{"formula": "hexagonal Ti2Se", "sg": "P63/mmc", "xc": "r²SCAN", "lowest optical phonon at the zone centre (negative if imaginary) [cm⁻¹]": 99.18}
{"formula": "tetragonal MgAu2SiSe4", "sg": "I-42m", "xc": "PBEsol", "lowest optical phonon at the zone centre (negative if imaginary) [cm⁻¹]": -31.60}
{"formula": "rhombohedral CdMn2TiO6", "sg": "R3", "xc": "HSE06", "lowest optical phonon at the zone centre (negative if imaginary) [cm⁻¹]": 125.1}
{"formula": "orthorhombic Li2TaNbO6", "sg": "Imm2", "xc": "r²SCAN", "lowest optical phonon at the zone centre (negative if imaginary) [cm⁻¹]": -140.3, "mean electronic relative permittivity": 4.266, "long-wavelength refractive index (mean over directions)": 2.065}
{"formula": "trigonal TiSn3S6Te2", "sg": "P3m1", "case": "ε_[11-20] = -1.5%, uniaxial", "xc": "rVV10", "lowest optical phonon at the zone centre (negative if imaginary) [cm⁻¹]": 15.73}
{"formula": "FeScF6", "sg": "R-3", "case": "on the lattice of FeAuF6", "xc": "MACE-MPA-0 (machine-learned potential)", "lowest optical phonon at the zone centre (negative if imaginary) [cm⁻¹]": 70.52}
{"formula": "GeAsSe", "sg": "Pnna", "case": "-1.5% biaxial strain in the (001) plane", "xc": "r2SCAN+D3(BJ)", "lowest optical phonon at the zone centre (negative if imaginary) [cm⁻¹]": 24.66}
{"formula": "ScPtZn", "sg": "I4mm", "xc": "PET-OMat-S (machine-learned potential)", "lowest optical phonon at the zone centre (negative if imaginary) [cm⁻¹]": 107.7}
{"formula": "orthorhombic Ga4NAs3", "sg": "Amm2", "xc": "GFN1-xTB (tight binding)", "lowest optical phonon at the zone centre (negative if imaginary) [cm⁻¹]": 45.23}
{"formula": "trigonal InGaTe", "sg": "P3m1", "case": "ε = +2% along [0001], all other strain components zero", "xc": "r²SCAN", "lowest optical phonon at the zone centre (negative if imaginary) [cm⁻¹]": 61.89}
{"formula": "C15 TiCo2", "sg": "Fd-3m", "case": "+3% biaxial strain in the (110) plane, other dimensions held", "xc": "HSE12", "lowest optical phonon at the zone centre (negative if imaginary) [cm⁻¹]": -142.4}
{"formula": "chalcopyrite copper aluminum telluride", "case": "biaxially strained by -2.4% in the (001) plane", "xc": "HSE06", "lowest optical phonon at the zone centre (negative if imaginary) [cm⁻¹]": 57.59}
{"formula": "orthorhombic W3MoRu2", "sg": "Cmmm", "case": "using the Nb3MoRu2 cell parameters", "xc": "PBEsol", "lowest optical phonon at the zone centre (negative if imaginary) [cm⁻¹]": -71.72}
{"formula": "tetragonal C2HgN2", "sg": "I-42d", "xc": "r2SCAN+D3(BJ)", "lowest optical phonon at the zone centre (negative if imaginary) [cm⁻¹]": 33.89}
{"formula": "cubic Sr6ZrO8", "sg": "Fm-3m", "xc": "PBEsol", "lowest optical phonon at the zone centre (negative if imaginary) [cm⁻¹]": 68.63, "mean electronic relative permittivity": 3.698, "mean lattice thermal conductivity at 300 K [W/(m K)]": 4.564, "mean lattice thermal conductivity at 300 K with a single isotope of each element [W/(m K)]": 4.575, "long-wavelength refractive index (mean over directions)": 1.923, "birefringence (extraordinary less ordinary index)": 0.000}
{"formula": "AlBAs2", "sg": "P-4m2", "case": "-0.5% biaxial strain in the (001) plane", "xc": "PBEsol", "lowest optical phonon at the zone centre (negative if imaginary) [cm⁻¹]": 115.5, "mean lattice thermal conductivity at 300 K [W/(m K)]": 75.93, "lattice thermal conductivity across the c axis at 300 K [W/(m K)]": 80.76, "lattice thermal conductivity along the c axis at 300 K [W/(m K)]": 66.28, "mean lattice thermal conductivity at 300 K with a single isotope of each element [W/(m K)]": 76.97}
{"formula": "monoclinic CaCu2Sn2", "sg": "C2/m", "case": "using the SrCu2Sn2 cell parameters", "xc": "PET-MAD-S 1.6 (machine-learned potential)", "lowest optical phonon at the zone centre (negative if imaginary) [cm⁻¹]": 75.30}
{"formula": "tetragonal AgAlSnS4", "sg": "I-4", "case": "biaxially strained by +0.8% in the (001) plane", "xc": "PBEsol", "lowest optical phonon at the zone centre (negative if imaginary) [cm⁻¹]": 57.67, "mean electronic relative permittivity": 6.811, "long-wavelength refractive index (mean over directions)": 2.610, "birefringence (extraordinary less ordinary index)": -0.056}
{"formula": "SrSn4Se5", "sg": "Immm", "xc": "r²SCAN", "lowest optical phonon at the zone centre (negative if imaginary) [cm⁻¹]": -59.56}
{"formula": "orthorhombic ZrIrCu", "sg": "Cmcm", "case": "under 20 GPa", "xc": "SevenNet-0 (machine-learned potential)", "lowest optical phonon at the zone centre (negative if imaginary) [cm⁻¹]": 69.70}
{"formula": "rhombohedral InGa3P3As", "sg": "R3m", "case": "using the InGa3P3Sb cell parameters", "xc": "PET-OMAD-S (machine-learned potential)", "lowest optical phonon at the zone centre (negative if imaginary) [cm⁻¹]": 47.21}
{"formula": "rhombohedral CrMo3Ru2", "sg": "R-3m", "case": "biaxially strained by -1.2% in the (11-20) plane", "xc": "MACE-MPA-0 (machine-learned potential)", "lowest optical phonon at the zone centre (negative if imaginary) [cm⁻¹]": 74.16}
{"formula": "monoclinic SrN3F", "sg": "P21/m", "xc": "PBEsol", "lowest optical phonon at the zone centre (negative if imaginary) [cm⁻¹]": 82.67, "mean electronic relative permittivity": 2.898, "long-wavelength refractive index (mean over directions)": 1.702}
{"formula": "tetragonal K4SSe", "sg": "P4/mmm", "xc": "PBEsol", "lowest optical phonon at the zone centre (negative if imaginary) [cm⁻¹]": 76.07, "mean electronic relative permittivity": 3.270, "long-wavelength refractive index (mean over directions)": 1.808, "birefringence (extraordinary less ordinary index)": 0.000}
{"formula": "monoclinic In4AlGaP2As4", "sg": "Cm", "xc": "PET-MAD-S 1.6+D3(BJ) (machine-learned potential)", "lowest optical phonon at the zone centre (negative if imaginary) [cm⁻¹]": 44.06}
{"formula": "cubic double perovskite Ba2BiTaO6", "xc": "HSE06", "lowest optical phonon at the zone centre (negative if imaginary) [cm⁻¹]": -130.2}
{"formula": "tetragonal Ca2AuMg", "sg": "P4/mmm", "xc": "HSE06", "lowest optical phonon at the zone centre (negative if imaginary) [cm⁻¹]": 30.46}
{"formula": "orthorhombic Au2ZnSiS4", "sg": "Pmn21", "case": "biaxially strained by -2.4% in the (001) plane", "xc": "PBEsol", "lowest optical phonon at the zone centre (negative if imaginary) [cm⁻¹]": -27.06}
{"formula": "monoclinic Al2In2PAs3", "sg": "C2/m", "case": "biaxially strained by +1.2% in the (001) plane", "xc": "PBEsol", "lowest optical phonon at the zone centre (negative if imaginary) [cm⁻¹]": 58.44}
{"formula": "tetragonal Zr4PtGe", "sg": "I422", "xc": "PBEsol", "lowest optical phonon at the zone centre (negative if imaginary) [cm⁻¹]": 89.35, "resistivity from phonons at 300 K (in the basal plane) [μΩ cm]": 98.12, "resistivity from phonons at 300 K (along c) [μΩ cm]": 69.73, "electron-phonon coupling constant λ": 0.595, "electrons' mean free path at 300 K [nm]": 2.005}
{"formula": "orthorhombic Sc4Sb3S", "sg": "Cmmm", "xc": "r²SCAN", "lowest optical phonon at the zone centre (negative if imaginary) [cm⁻¹]": 78.81}
{"formula": "rhombohedral RuPt4", "sg": "R-3m", "xc": "r²SCAN", "lowest optical phonon at the zone centre (negative if imaginary) [cm⁻¹]": 44.11}